Relaxed structures from a DFT study of SiH2Cl2 adsorbed on Si-terminated TaSi2(10-12) precovered with 11.8 Si per nm²

They can include metastable forms and reference structures, such as a clean host or a free molecule. Learned potentials proposed many of the starting structures, and made any amorphous part.

A slab (Cl2H2Si79Ta27), relaxed in rev-vdW-DF2 with the first 45 atoms held:
110
Lattice="14.3049 0 0 -4.6427 10.6756 0 0 0 27.5" pbc="T T F"
Si 10.787 1.638 6
Si 6.519 2.264 6.038
Si -0.298 5.197 6
Si 9.74 5.822 6.038
Si 2.923 8.755 6
Si -1.344 9.381 6.038
Si 13.721 0.529 6.488
Si 2.636 4.087 6.488
Si 5.857 7.646 6.488
Ta 8.317 0.564 6.88
Si 4.068 1.101 6.86
Ta 11.538 4.123 6.88
Si 7.289 4.66 6.86
Ta 0.454 7.681 6.88
Si 10.509 8.218 6.86
Ta 0.257 3.004 7.31
Ta 3.478 6.563 7.31
Ta 6.698 10.121 7.31
Ta 1.67 0.107 7.74
Ta 4.891 3.665 7.74
Ta 8.112 7.224 7.74
Si 9.069 3.049 7.759
Si -2.015 6.607 7.759
Si 1.205 10.166 7.759
Si 12.182 1.921 8.132
Si 1.098 5.48 8.132
Si 4.319 9.038 8.132
Si 6.761 2.045 8.581
Si 2.493 2.671 8.62
Si 9.981 5.604 8.581
Si 5.714 6.229 8.62
Si -1.103 9.162 8.581
Si 8.935 9.788 8.62
Si 9.695 0.936 9.069
Si -1.389 4.494 9.069
Si 1.831 8.053 9.069
Si 0.042 1.508 9.442
Si 3.263 5.067 9.442
Si 6.483 8.625 9.442
Ta 4.291 0.971 9.461
Ta 7.512 4.53 9.461
Ta 10.733 8.088 9.461
Ta 10.536 3.411 9.891
Ta -0.548 6.97 9.891
Ta 2.672 10.528 9.891
Si 5.049 3.464 10.302
Si 8.243 7.004 10.286
Ta 4.081 7.638 10.334
Si -2.828 10.559 10.284
Ta 11.937 0.521 10.356
Ta 0.862 4.088 10.357
Si 8.185 2.294 10.719
Si 11.392 5.867 10.668
Si 0.306 9.413 10.7
Si 2.75 2.48 11.15
Si 5.97 6.019 11.134
Si 9.188 9.606 11.14
Si 12.788 3.101 11.197
Si 4.902 10.148 11.181
Si 1.689 6.65 11.288
Si 8.892 4.882 11.639
Si 5.674 1.347 11.653
Si -2.157 8.421 11.656
Ta 3.552 4.951 12.017
Ta 0.324 1.405 12.056
Si 10.366 1.938 12.149
Si -0.737 5.499 12.135
Ta 6.767 8.495 12.092
Si 2.452 9.026 12.104
Ta 9.722 7.375 12.331
Ta 3.223 0.227 12.361
Ta 6.518 3.802 12.414
Ta 11.105 4.5 12.839
Ta 7.855 0.887 12.932
Si 4.262 7.375 12.944
Ta 0.052 8.049 12.948
Si 12.126 0.292 13.019
Si 1.211 3.899 12.989
Si 4.192 2.651 13.228
Si 7.4 6.178 13.291
Si -3.679 9.732 13.251
Si 0.861 10.455 13.639
Si 12.879 2.657 13.654
Si 8.943 3.262 13.689
Si -2.439 6.873 13.705
Si 5.281 10.185 13.655
Si 1.925 1.7 14.196
Si 5.143 5.202 14.229
Si 8.47 8.698 14.328
Si 2.355 7.959 14.425
Si 0.193 5.841 14.489
Si 2.555 5.556 14.625
Si 9.352 6.334 14.719
Si 6.016 7.668 14.713
Si 13.908 0.501 14.777
Si 6.879 2.955 14.828
Si -1.272 9.798 14.766
Si -1.744 4.419 15.148
Si 6.793 0.734 15.45
Si 3.772 9.711 15.464
Si 3.708 2.601 15.553
Si 10.152 4.275 15.587
Si -1.253 7.589 15.587
Si 4.601 0.495 16.353
Si 4.005 4.83 16.368
H 7.325 9.448 17.289
Cl 10.117 8.841 17.782
Cl 7.556 6.664 18.066
Si 8.117 8.636 18.245
H 7.933 9.043 19.658

A slab (Cl2H2Si79Ta27), relaxed in rev-vdW-DF2 with the first 45 atoms held:
110
Lattice="14.3049 0 0 -4.6427 10.6756 0 0 0 27.5" pbc="T T F"
Si 10.787 1.638 6
Si 6.519 2.264 6.038
Si -0.298 5.197 6
Si 9.74 5.822 6.038
Si 2.923 8.755 6
Si -1.344 9.381 6.038
Si 13.721 0.529 6.488
Si 2.636 4.087 6.488
Si 5.857 7.646 6.488
Ta 8.317 0.564 6.88
Si 4.068 1.101 6.86
Ta 11.538 4.123 6.88
Si 7.289 4.66 6.86
Ta 0.454 7.681 6.88
Si 10.509 8.218 6.86
Ta 0.257 3.004 7.31
Ta 3.478 6.563 7.31
Ta 6.698 10.121 7.31
Ta 1.67 0.107 7.74
Ta 4.891 3.665 7.74
Ta 8.112 7.224 7.74
Si 9.069 3.049 7.759
Si -2.015 6.607 7.759
Si 1.205 10.166 7.759
Si 12.182 1.921 8.132
Si 1.098 5.48 8.132
Si 4.319 9.038 8.132
Si 6.761 2.045 8.581
Si 2.493 2.671 8.62
Si 9.981 5.604 8.581
Si 5.714 6.229 8.62
Si -1.103 9.162 8.581
Si 8.935 9.788 8.62
Si 9.695 0.936 9.069
Si -1.389 4.494 9.069
Si 1.831 8.053 9.069
Si 0.042 1.508 9.442
Si 3.263 5.067 9.442
Si 6.483 8.625 9.442
Ta 4.291 0.971 9.461
Ta 7.512 4.53 9.461
Ta 10.733 8.088 9.461
Ta 10.536 3.411 9.891
Ta -0.548 6.97 9.891
Ta 2.672 10.528 9.891
Si 5.05 3.464 10.303
Si 8.243 7.003 10.286
Ta 4.081 7.637 10.334
Si -2.828 10.559 10.284
Ta 11.938 0.521 10.355
Ta 0.862 4.088 10.358
Si 8.185 2.293 10.719
Si 11.392 5.868 10.667
Si 0.306 9.413 10.7
Si 5.97 6.018 11.135
Si 9.188 9.607 11.139
Si 2.75 2.48 11.15
Si 12.788 3.101 11.197
Si 4.904 10.146 11.179
Si 1.688 6.649 11.286
Si 8.891 4.884 11.642
Si 5.675 1.345 11.654
Si -2.158 8.421 11.654
Ta 3.551 4.951 12.016
Ta 0.326 1.405 12.058
Si -0.739 5.499 12.136
Ta 6.768 8.495 12.096
Si 2.45 9.025 12.101
Si 10.363 1.938 12.15
Ta 9.718 7.377 12.331
Ta 3.225 0.227 12.362
Ta 6.52 3.801 12.417
Ta 11.106 4.502 12.838
Ta 7.858 0.885 12.931
Si 4.262 7.375 12.943
Ta 0.049 8.05 12.945
Si 12.123 0.297 13.017
Si 1.21 3.901 12.99
Si 4.194 2.651 13.227
Si -3.678 9.732 13.246
Si 7.402 6.179 13.294
Si 0.866 10.453 13.646
Si 12.878 2.66 13.653
Si 8.943 3.263 13.694
Si -2.443 6.876 13.702
Si 5.278 10.176 13.651
Si 1.932 1.702 14.197
Si 5.139 5.207 14.225
Si 8.481 8.714 14.34
Si 2.336 7.934 14.413
Si 0.188 5.848 14.493
Si 2.549 5.535 14.628
Si 9.339 6.372 14.737
Si 6.016 7.672 14.719
Si 13.911 0.507 14.771
Si 6.874 2.938 14.825
Si -1.273 9.798 14.765
Si -1.748 4.424 15.145
Si 3.757 9.67 15.443
Si 6.811 0.719 15.459
Si 3.718 2.6 15.553
Si 10.143 4.306 15.575
Si -1.263 7.592 15.59
H 10.755 1.265 15.921
Si 4.611 0.491 16.344
Si 4.008 4.829 16.368
Si 10.988 1.195 17.389
Cl 6.963 9.959 17.848
H 12.01 2.152 17.871
Cl 9.205 1.585 18.348

A slab (Cl2H2Si79Ta27), relaxed in rev-vdW-DF2 with the first 45 atoms held:
110
Lattice="14.3049 0 0 -4.6427 10.6756 0 0 0 27.5" pbc="T T F"
Si 10.787 1.638 6
Si 6.519 2.264 6.038
Si -0.298 5.197 6
Si 9.74 5.822 6.038
Si 2.923 8.755 6
Si -1.344 9.381 6.038
Si 13.721 0.529 6.488
Si 2.636 4.087 6.488
Si 5.857 7.646 6.488
Ta 8.317 0.564 6.88
Si 4.068 1.101 6.86
Ta 11.538 4.123 6.88
Si 7.289 4.66 6.86
Ta 0.454 7.681 6.88
Si 10.509 8.218 6.86
Ta 0.257 3.004 7.31
Ta 3.478 6.563 7.31
Ta 6.698 10.121 7.31
Ta 1.67 0.107 7.74
Ta 4.891 3.665 7.74
Ta 8.112 7.224 7.74
Si 9.069 3.049 7.759
Si -2.015 6.607 7.759
Si 1.205 10.166 7.759
Si 12.182 1.921 8.132
Si 1.098 5.48 8.132
Si 4.319 9.038 8.132
Si 6.761 2.045 8.581
Si 2.493 2.671 8.62
Si 9.981 5.604 8.581
Si 5.714 6.229 8.62
Si -1.103 9.162 8.581
Si 8.935 9.788 8.62
Si 9.695 0.936 9.069
Si -1.389 4.494 9.069
Si 1.831 8.053 9.069
Si 0.042 1.508 9.442
Si 3.263 5.067 9.442
Si 6.483 8.625 9.442
Ta 4.291 0.971 9.461
Ta 7.512 4.53 9.461
Ta 10.733 8.088 9.461
Ta 10.536 3.411 9.891
Ta -0.548 6.97 9.891
Ta 2.672 10.528 9.891
Si 5.049 3.464 10.302
Si 8.244 7.004 10.287
Ta 4.081 7.638 10.335
Si -2.828 10.559 10.284
Ta 11.937 0.521 10.356
Ta 0.861 4.088 10.357
Si 8.185 2.293 10.719
Si 11.392 5.867 10.669
Si 0.305 9.413 10.7
Si 2.75 2.481 11.149
Si 5.971 6.02 11.135
Si 9.188 9.607 11.139
Si 12.787 3.102 11.198
Si 4.903 10.148 11.183
Si 1.688 6.65 11.287
Si 8.893 4.882 11.64
Si 5.674 1.347 11.652
Si -2.158 8.422 11.657
Ta 3.551 4.951 12.016
Ta 0.326 1.406 12.052
Si 10.365 1.937 12.149
Si -0.738 5.499 12.134
Ta 6.768 8.497 12.095
Si 2.451 9.025 12.103
Ta 9.72 7.376 12.334
Ta 3.223 0.228 12.361
Ta 6.518 3.802 12.413
Ta 11.105 4.5 12.842
Ta 7.855 0.886 12.931
Si 4.262 7.374 12.946
Ta 0.051 8.049 12.946
Si 12.128 0.293 13.02
Si 1.211 3.899 12.988
Si 4.193 2.652 13.227
Si -3.681 9.736 13.247
Si 7.4 6.18 13.294
Si 0.861 10.455 13.639
Si 12.882 2.656 13.655
Si 8.942 3.26 13.69
Si -2.437 6.874 13.706
Si 5.282 10.187 13.659
Si 1.924 1.701 14.195
Si 5.142 5.203 14.223
Si 8.476 8.709 14.334
Si 2.348 7.958 14.421
Si 0.195 5.845 14.488
Si 2.556 5.555 14.62
Si 9.356 6.335 14.721
Si 6.014 7.671 14.717
Si 13.91 0.514 14.774
Si 6.876 2.951 14.825
Si -1.273 9.798 14.765
Si -1.74 4.419 15.15
Si 6.795 0.731 15.452
Si 3.767 9.705 15.457
Si 3.71 2.602 15.551
Si 10.157 4.27 15.586
Si -1.251 7.589 15.588
Si 4.6 0.494 16.352
Si 4.009 4.832 16.363
H 7.792 7.359 17.575
Cl 7.036 10.154 17.721
Cl 10.197 8.97 17.764
Si 8.239 8.581 18.286
H 8.18 8.462 19.761

A slab (Cl2H2Si79Ta27), relaxed in rev-vdW-DF2 with the first 45 atoms held:
110
Lattice="14.3049 0 0 -4.6427 10.6756 0 0 0 27.5" pbc="T T F"
Si 10.787 1.638 6
Si 6.519 2.264 6.038
Si -0.298 5.197 6
Si 9.74 5.822 6.038
Si 2.923 8.755 6
Si -1.344 9.381 6.038
Si 13.721 0.529 6.488
Si 2.636 4.087 6.488
Si 5.857 7.646 6.488
Ta 8.317 0.564 6.88
Si 4.068 1.101 6.86
Ta 11.538 4.123 6.88
Si 7.289 4.66 6.86
Ta 0.454 7.681 6.88
Si 10.509 8.218 6.86
Ta 0.257 3.004 7.31
Ta 3.478 6.563 7.31
Ta 6.698 10.121 7.31
Ta 1.67 0.107 7.74
Ta 4.891 3.665 7.74
Ta 8.112 7.224 7.74
Si 9.069 3.049 7.759
Si -2.015 6.607 7.759
Si 1.205 10.166 7.759
Si 12.182 1.921 8.132
Si 1.098 5.48 8.132
Si 4.319 9.038 8.132
Si 6.761 2.045 8.581
Si 2.493 2.671 8.62
Si 9.981 5.604 8.581
Si 5.714 6.229 8.62
Si -1.103 9.162 8.581
Si 8.935 9.788 8.62
Si 9.695 0.936 9.069
Si -1.389 4.494 9.069
Si 1.831 8.053 9.069
Si 0.042 1.508 9.442
Si 3.263 5.067 9.442
Si 6.483 8.625 9.442
Ta 4.291 0.971 9.461
Ta 7.512 4.53 9.461
Ta 10.733 8.088 9.461
Ta 10.536 3.411 9.891
Ta -0.548 6.97 9.891
Ta 2.672 10.528 9.891
Si 5.049 3.465 10.303
Si 8.243 7.004 10.286
Ta 4.081 7.638 10.334
Si -2.828 10.559 10.284
Ta 11.937 0.521 10.355
Ta 0.861 4.088 10.357
Si 8.185 2.293 10.719
Si 11.392 5.868 10.667
Si 0.306 9.413 10.7
Si 2.75 2.481 11.15
Si 5.97 6.019 11.135
Si 9.188 9.606 11.139
Si 12.788 3.101 11.199
Si 4.903 10.146 11.18
Si 1.688 6.649 11.288
Si 8.89 4.884 11.642
Si 5.675 1.347 11.653
Si -2.157 8.421 11.655
Ta 3.551 4.951 12.016
Ta 0.326 1.405 12.055
Si 10.365 1.938 12.15
Si -0.738 5.499 12.136
Ta 6.769 8.496 12.096
Si 2.452 9.025 12.103
Ta 9.72 7.375 12.331
Ta 3.223 0.227 12.361
Ta 6.519 3.802 12.415
Ta 11.104 4.501 12.836
Ta 7.857 0.885 12.933
Si 4.263 7.374 12.944
Ta 0.05 8.049 12.948
Si 12.127 0.299 13.018
Si 1.209 3.901 12.989
Si 4.194 2.652 13.228
Si -3.679 9.731 13.245
Si 7.401 6.181 13.293
Si 0.861 10.454 13.64
Si 12.882 2.66 13.658
Si 8.944 3.261 13.692
Si -2.44 6.872 13.703
Si 5.283 10.181 13.653
Si 1.927 1.701 14.196
Si 5.141 5.207 14.226
Si 8.485 8.707 14.342
Si 2.35 7.955 14.422
Si 0.193 5.845 14.494
Si 2.554 5.553 14.627
Si 9.342 6.359 14.734
Si 6.014 7.672 14.72
Si 13.916 0.508 14.773
Si 6.875 2.949 14.825
Si -1.275 9.8 14.766
Si -1.752 4.432 15.139
Si 6.797 0.729 15.45
Si 3.769 9.7 15.457
Si 3.71 2.603 15.552
Si 10.147 4.292 15.586
Si -1.26 7.592 15.59
H 10.989 1.212 16.061
Si 4.603 0.495 16.348
Si 4.008 4.832 16.367
Si 11.074 0.974 17.528
Cl 6.992 9.693 17.84
H 9.793 1.226 18.229
Cl 12.52 2.209 18.314

A slab (Cl2H2Si79Ta27), relaxed in rev-vdW-DF2 with the first 45 atoms held:
110
Lattice="14.3049 0 0 -4.6427 10.6756 0 0 0 27.5" pbc="T T F"
Si 10.787 1.638 6
Si 6.519 2.264 6.038
Si -0.298 5.197 6
Si 9.74 5.822 6.038
Si 2.923 8.755 6
Si -1.344 9.381 6.038
Si 13.721 0.529 6.488
Si 2.636 4.087 6.488
Si 5.857 7.646 6.488
Ta 8.317 0.564 6.88
Si 4.068 1.101 6.86
Ta 11.538 4.123 6.88
Si 7.289 4.66 6.86
Ta 0.454 7.681 6.88
Si 10.509 8.218 6.86
Ta 0.257 3.004 7.31
Ta 3.478 6.563 7.31
Ta 6.698 10.121 7.31
Ta 1.67 0.107 7.74
Ta 4.891 3.665 7.74
Ta 8.112 7.224 7.74
Si 9.069 3.049 7.759
Si -2.015 6.607 7.759
Si 1.205 10.166 7.759
Si 12.182 1.921 8.132
Si 1.098 5.48 8.132
Si 4.319 9.038 8.132
Si 6.761 2.045 8.581
Si 2.493 2.671 8.62
Si 9.981 5.604 8.581
Si 5.714 6.229 8.62
Si -1.103 9.162 8.581
Si 8.935 9.788 8.62
Si 9.695 0.936 9.069
Si -1.389 4.494 9.069
Si 1.831 8.053 9.069
Si 0.042 1.508 9.442
Si 3.263 5.067 9.442
Si 6.483 8.625 9.442
Ta 4.291 0.971 9.461
Ta 7.512 4.53 9.461
Ta 10.733 8.088 9.461
Ta 10.536 3.411 9.891
Ta -0.548 6.97 9.891
Ta 2.672 10.528 9.891
Si 5.049 3.465 10.303
Si 8.242 7.004 10.285
Ta 4.081 7.639 10.335
Si -2.828 10.559 10.284
Ta 11.937 0.521 10.357
Ta 0.862 4.088 10.357
Si 8.185 2.294 10.719
Si 11.393 5.867 10.666
Si 0.306 9.413 10.7
Si 5.97 6.02 11.136
Si 9.188 9.606 11.139
Si 2.75 2.48 11.15
Si 12.788 3.102 11.197
Si 4.903 10.148 11.184
Si 1.688 6.649 11.288
Si 8.891 4.883 11.64
Si 5.675 1.347 11.653
Si -2.156 8.421 11.655
Ta 3.551 4.951 12.018
Ta 0.324 1.404 12.057
Si 10.365 1.939 12.149
Si -0.738 5.499 12.135
Ta 6.769 8.496 12.095
Si 2.451 9.025 12.104
Ta 9.722 7.374 12.325
Ta 3.223 0.227 12.361
Ta 6.517 3.804 12.417
Ta 11.105 4.502 12.838
Ta 7.856 0.885 12.931
Si 4.257 7.374 12.943
Ta 0.051 8.048 12.948
Si 12.127 0.295 13.023
Si 1.21 3.899 12.989
Si 4.193 2.651 13.227
Si -3.68 9.728 13.244
Si 7.407 6.179 13.294
Si 0.863 10.454 13.637
Si 12.874 2.654 13.651
Si 8.944 3.261 13.69
Si -2.441 6.875 13.701
Si 5.283 10.182 13.661
Si 1.923 1.697 14.196
Si 5.141 5.209 14.234
Si 8.491 8.693 14.341
Si 2.349 7.956 14.426
Si 0.183 5.84 14.491
Si 2.545 5.552 14.623
Si 9.353 6.346 14.728
Si 6.017 7.673 14.702
Si 13.91 0.494 14.776
Si 6.88 2.952 14.828
Si -1.27 9.802 14.767
Si -1.746 4.41 15.149
Si 6.797 0.732 15.449
Si 3.768 9.707 15.463
Si 3.708 2.594 15.55
Si 10.152 4.278 15.583
Si -1.262 7.594 15.588
Si 4.607 0.493 16.355
Si 3.989 4.821 16.364
H 4.947 7.831 17.816
Cl 7.401 6.278 17.934
Cl 7.197 9.65 17.878
Si 6.269 7.912 18.482
H 6.188 7.926 19.961
